At the HISS+SOC level, Ru2LaGe2N (No. 69) shows a density of states within about 0.4 eV of the Fermi level of 0.238 states/eV per atom.
At the PET-OMat-S (machine-learned potential) level, Ru4CrMn3 (No. 229) shows an energy of formation of 0.0 eV/atom.
At the PBEsol level, PdMg2 (No. 164) shows a bulk modulus of 71 GPa.
At the N12-SX level, BeTe (No. 216) (-1.5% uniaxial strain along [001]) shows a calculated smallest direct gap of 4.328 eV. When unstrained BeTe (F-43m) is measured, the smallest direct gap is 4.2 eV.